formula & space group & system & theory & remark & result \\
\hline
nitrogen-doped polar orthorhombic ZrO$_{2}$ (space group Pca2_1), N on 3.12% of anion sites, compensating V_O on 1.56% of O sites & - & in-plane lattice fixed to that of the (001)-oriented polar phase under 0% biaxial strain, own lowest-energy orientation, Zr$_{32}$O$_{61}$N$_{2}$ supercell & r2SCAN+rVV10 & not checked against measurements & calculated E$_{g}$ (counting any defect levels) 3.68 eV \\
V_O defect in amorphous In-Ga-Zn oxide, In/Ga/Zn = 1/1/4 & - & E$_{F}$ at the CBM, referenced to ½O$_{2}$ & HSE06 (relaxed in HSE06) & a learned potential made the glass; not checked against measurements & standard deviation over samples of the formation energy at the most stable site, charge +2 0.19 eV \\
aq. reaction producing CH$_{3}$COOH + SiF(OH)$_{2}$(OCH$_{3}$) from CH$_{3}$C(O)OOH + SiF(OH)$_{2}$(CH$_{3}$) & - & undissociated solutes at 1 mol L⁻¹ in pure water, no explicit solvent molecules & PBE0-D3(BJ)/SMD//B3LYP-D4 & checked against only a few measurements & Gibbs free energy of reaction at 25 °C -315.7 kJ/mol \\
interstitial O near the interface of Hf0.5Zr0.5O2/SiO2 on Si(001) & - & 0.1 Å into the Si from interface 4, the lower (001) face of Si against SiO2, bonded to 2 Si at charge 0, bonded to 2 Si at charge -2 & HISS & one site in one model; one charge is only metastable; the defect moves or rebonds away from this site; not converged with the cell's size; its depth differs with its charge; the same calculation in HSE06 missed its lab check & E$_{t}$ − E$_{v}$ (0/-2), Si 2.31 eV; E$_{t}$ − E$_{v}$ (-1/-2), Si 2.17 eV \\
CH$_{3}$CH(CH$_{3}$)NCHCHNC(CH$_{2}$)CH$_{3}$/NiAl(100) (Al-terminated) & - & - & optB88-vdW//rev-vdW-DF2 & the same calculation in rev-vdW-DF2 missed its lab check on binding energies & harmonic Gibbs free energy of adsorption at 10 Pa and 200 °C -3.51 eV; harmonic Gibbs free energy of adsorption at 10 Pa and 300 °C -3.15 eV; harmonic Gibbs free energy of adsorption at 10 Pa and 400 °C -2.81 eV \\
hexagonal molybdenum monocarbide & P$\bar{6}$m2 & Pd diffusion by exchange with a vacancy, substitutional on the C site, paired with V_C & r2SCAN & - & Bader charge of Pd in the lowest-energy configuration -0.52 e; m_Pd, lowest-energy state 0 Bohr magnetons; ΔV$_{rel}$ (ground state) 11.5 Å3; minimum Pd-Mo distance in the ground state 2.38 angstrom; minimum Pd-C distance in the ground state 2.40 angstrom \\
gas-phase abstraction reaction between Cu(acac)2 and oxygen atoms producing Cu(CH$_{3}$C(O)CHC(CH$_{2}$)O)(acac) plus OH & - & acac: acetylacetonate & transition-state theory with Eckart tunneling on ωB97M-V//ωB97X-D3(BJ) & not checked against measurements & high-pressure-limit log10 reaction probability per collision at 100 °C on the quartet surface -5.0; high-pressure-limit log10 reaction probability per collision at 200 °C on the quartet surface -4.6; high-pressure-limit log10 reaction probability per collision at 300 °C on the quartet surface -4.2; high-pressure-limit log10 reaction probability per collision at 400 °C on the quartet surface -4.0 \\
intermediate of the gas-phase ligand exchange Cu(acac)2 + Al(C2H5)3 → Cu(C2H5)(acac) + Al(C2H5)2(acac) & - & doublet, with both the old and the new bonds; acac: acetylacetonate & PBE0-D3(BJ)//ωB97X-D3(BJ) & not checked against measurements & relative enthalpy at 298 K (vs. separated reactants) -86.0 kJ/mol \\
intermediate in the gas-phase ligand metathesis IrCl(CO)3 + AlI3 → IrI(CO)3 + AlClI2 & - & multiplicity 1, old and new bonds coexisting, off-pathway & PW6B95-D3(BJ)//ωB97X-D3(BJ) & not checked against measurements & relative enthalpy at 298 K (vs. separated reactants) -104.2 kJ/mol \\
non-crystalline In-Zn oxide of metal composition In:Zn = 2:1 & - & In atom (with a share of the trapped electrons; neighbours O at 2.08, 2.26, 2.26, 2.35 and 2.49 Å; nearest metal In at 3.02 Å; 2.81 Å from the defect) at interstitial H (charge -1; as a hydroxyl; nearest metals In at 2.6 Å, In at 2.8 Å, In at 2.8 Å, In at 2.8 Å and In at 3.2 Å) & r2SCAN & not checked against measurements; a learned potential made the glass; it may ionize in a larger cell; metals trap two of the electrons, and in HSE06 such forms are almost never as stable as charge +1; includes a lasting rearrangement of the glass; without the cell's charged background, about 0.2 eV higher per unit of positive charge; with the core hole its sign may differ & initial-state indium 1s core-electron binding energy minus its mean value in the film without defects 0.17 eV; In 1s binding energy shift without final-state effects, relative to the same atom in the absence of the defect 0.06 eV \\
hexagonal IrAl$_{3}$ & P6$_{3}$/mmc & free-standing [2$\bar{1}$$\bar{1}$0] nanowire (d = 0.6 nm), longitudinal transport at 300 K, one 8-atom Al$_{6}$Ir$_{2}$ unit per period & r2SCAN & not checked against measurements & G$_{ball}$ 3.00 G₀; ballistic electrical conductance divided by cross-section area 0.812 ×10¹⁵ S/m²; ballistic conductance per area normalized to the bulk value 3.46; fraction of bulk conductivity at the same constant scattering time 4.61 \\
initially bare amorphous InGaZnO4, then modified (added HCl: 12.0 per nm²) & - & recoil ejection of Ga(OH2) from the surface, kick along the outward normal to the group Ga(OH2) as a whole, which has 4 Ga-O bonds to the surface and whose Ga lies 6.90 Å below the highest atom, 1.16 nm² cell at 0 K, one trajectory after a recoil of 20.41 eV, the departing fragment being the kicked atoms with any ligands that hung on them, less any that have broken away & r2SCAN molecular dynamics & may be off, as the trajectory didn't conserve energy well; a learned potential made the glass & peak force opposing the fragment's departure 9.35 eV/Å; rise of the departing fragment at the greatest force 1.04 angstrom \\